First-principles data

Q: What does HSE give for Sc3Li3Te2O12 (R3)?
A: The calculated E_g is 4.99 eV.

Task: estimate the r2SCAN+rVV10 result for BN (P6_3mc).
Answer: formation enthalpy -1.38 eV atom⁻¹
In experiments on BN (hexagonal, P63/mmc), the formation enthalpy is -254.4 kJ/mol (298 K).

Task: estimate the spin-polarised G0W0 from HSE06 result for NiNaF2 (P4/mmm) (start: HSE06).
Answer: energy of the lowest unoccupied d state relative to the CBM (G0W0 on HSE06) 0.00 eV

Q: What does r2SCAN+rVV10 give for PtRb2S7 (P2_1/m)?
A: The net spin moment is 0.00 μB/atom.